First-principles data

[CCSD(T)//ωB97X-D3(BJ)] gas-phase dissociation InMe(NH2)2 → In(NH2)2 + CH3 (remark: not checked against measurements): 0 K bond dissociation energy = 2.76 eV
[hybrid DFT (HSE06)] self-trapped holes (a peroxide at charge +2) in amorphous In-Zn oxide (In:Zn = 1:3), on atoms within a few Å of an O site at the top of the valence band, originally bonded to Zn at 1.93 Å, Zn at 2.03 Å, In at 2.09 Å (remark: a learned potential made the glass; not checked against measurements, and a related check on crystals missed; a single hole may be bound too weakly; one site in one model): correlation energy U = -0.52 eV
[DFT (r2SCAN)] diamond cubic Si (Fd-3m), Mn on Si's site, neutral, 3 unpaired electrons (remark: rough, as its electronic state depends on the k-points): Mn displacement from the ideal lattice site = 0.07 Å
[hybrid DFT (HSE06)] ZnInGaO4 (R3m, #160), Na(Ga) center, with the pure elements as reservoirs (remark: not checked against measurements): E_form (EF at midgap) = 4.69 eV, lowest-formation-energy charge state at midgap = -2 e, defect formation energy of the 0 charge state for EF at the valence band edge = 5.86 eV, defect formation energy of the -1 charge state for EF at the valence band edge = 6.33 eV, defect formation energy of the -2 charge state for EF at the valence band edge = 7.74 eV
[hybrid DFT (HSE06)] MgO (Fm-3m), N on O's site, charge +2, spin 1/2, about C2v symmetry, nucleus: Mg with 5 O at 1.93 to 2.16 Å and 1 N at 1.98 Å, 1.98 Å from the atom with the most spin, mean of 2 alike (remark: this charge is never the stable one; the isotropic part lacks core polarization): ²⁵Mg isotropic hyperfine coupling constant = 2.12 MHz, anisotropic ²⁵Mg hyperfine coupling constant b (A∥ = a + 2b) = -0.30 MHz
[harmonic transition-state theory on optB88-vdW//rev-vdW-DF2] Al(CH3)3_ads + MoI4_ads → Al(CH3)3I_ads + MoI3_ads over Mo(110) (remark: the same calculation in rev-vdW-DF2 missed its lab check on barriers; an adsorbate has partly split; a pose with a barely broken bond is lower; a bond is so stretched that an adsorbate may be little more than its pieces; close to its periodic image, so may depend on the cell's size; a lower minimum than the products' lies just after the saddle; only an estimate, as no saddle converged; a reactant or product has no intact minimum): lg(k_rev/s⁻¹) at 300 °C, site-normalised, unit coverages = 13.1
[ωB97M-V/SMD//B3LYP-D4] aqueous cleavage of the Si-O bond of Si(OH)2-O in the ring Si(OH)2O(SiH2O)4 (a cluster model of SiO2) by H3PO4, 3 further explicit waters, etchant at 1 mol/L, associative path (remark: this method missed its lab check; the change with temperature is unreliable): ΔG‡ at 80 °C (maximum rise in G from the reactants or any prior minimum) = 77.4 kJ mol⁻¹, decadic logarithm of the Eyring–Polanyi rate per bond in s⁻¹ at 80 °C with etchant at 1 mol dm⁻³ = 1.4, ΔG‡ at 160 °C (maximum rise in G from the reactants or any prior minimum) = 96.1 kJ mol⁻¹, decadic logarithm of the Eyring–Polanyi rate per bond in s⁻¹ at 160 °C with etchant at 1 mol dm⁻³ = 1.4
[r2SCAN+rVV10//rev-vdW-DF2] CHF3/Rh(111) (remark: the same calculation in rev-vdW-DF2 missed its lab check; the slab's lower magnetic state isn't used): adsorption energy E_ads (negative = bound) = -0.28 eV, ΔE_form with HF, CH4 and H2 gases as the energy reference = 1.84 eV
[LAK on r2SCAN geometries] In-Ga-Zn oxide (amorphous, 4:1:1 metal atomic ratio), O atom (bonded to 3 In; 3.18 Å from the defect) at an O vacancy (charge +2; the missing O was bonded to 4 In; nearest metals In at 2.2 Å, In at 2.2 Å, In at 2.7 Å, In at 3.4 Å and In at 3.7 Å) (remark: such values missed their lab check; a learned potential made the glass; includes a lasting rearrangement of the glass): nuclear quadrupole coupling constant C_Q of ¹⁷O = 4.51 MHz
[DFT (r2SCAN)] one added water molecule (whole or as two hydroxyls) in amorphous In-Ga-Zn oxide (In:Ga:Zn = 5:1:3), at a site beside a void where it rests at charge 0 as two hydroxyls, with O bonded to In at 2.11 Å, Zn at 2.12 Å, In at 2.28 Å, and O bonded to Zn at 2.13 Å, In at 2.28 Å, Zn at 2.37 Å, Zn at 2.50 Å, Fermi level at the conduction band minimum, against water vapour (remark: a learned potential made the glass; not checked against measurements, and a related check on crystals missed; without dispersion; one site in one model): ΔEf (charge 0) = -1.73 eV
[B2GP-PLYP-D3(BJ)//ωB97X-D3(BJ)] gas-phase dissociative ionization e⁻ + AsH2(NEtMe) → AsH2 + NEtMe⁺ (rearranged) + 2 e⁻ (remark: not checked against measurements): thermochemical threshold Eth(0 K) = 7.41 eV
[RPBE//r2SCAN+rVV10] wurtzite ZnO(0001) with a bridging hydroxyl coverage of 5.6 OH/nm², reaction O-ZnEt* + O3 → O-Zn(OOOEt)* (oxidant's insertion; following O-H* + ZnEt2 → O-ZnEt* + C2H6; the grafted Zn is bonded to one O and one OH of the surface), 1.08 nm² cell (remark: not checked against measurements; one determinant describes ozone poorly; the polar slab has an unscreened field): apparent activation energy (TS relative to the separated reactants) = -0.37 eV, reverse barrier = 1.88 eV
[r2SCAN+rVV10] WF6 on Ru(0001) precovered with 0.25 ML O in hcp sites, (2×2) cell, coverage 0.99 per nm², intact (remark: partly dissociated, with a bond stretched by over 18%; a bond of the surface opens): surface distortion energy = 2.54 eV, deformation energy of the adsorbate = 5.11 eV, interaction energy between the deformed adsorbate and the deformed surface = -8.58 eV, non-local van der Waals contribution to the adsorption energy = -0.44 eV
[hybrid DFT (HSE06)] cristobalite-like GeSe2 (I-42d), interstitial Cl (remark: a lower state may be missing; the host's gap may be too narrow; this method missed its lab check): charge-state transition level (−1/+1) referenced to the VBM = 1.47 eV, charge-state transition level (−1/+1) under the CBM = 1.01 eV
[DFT-PBEsol] α-cristobalite SiO2(101) surface with 4.9 single silanol groups per nm², band of the C-C stretch of CH3 bonded to C (mixed with the wag of CH2 bonded to C and Si; one mode per cell) at the reacting site after the step O-H* + Si(nPr)Cl3 → O-Si(nPr)Cl2* + HCl, 1.6 nm² cell (remark: such values missed their lab check in r2SCAN+rVV10; the product may have lower forms): vibrational frequency in the harmonic approximation = 1033 cm⁻¹
[B2GP-PLYP-D3(BJ)//ωB97X-D3(BJ)] gas-phase ion-pair formation e⁻ + B(vinyl)Cl2 → B(vinyl)Cl⁺ + Cl⁻ + e⁻ (remark: not checked against measurements): thermochemical threshold Eth(0 K) = 8.25 eV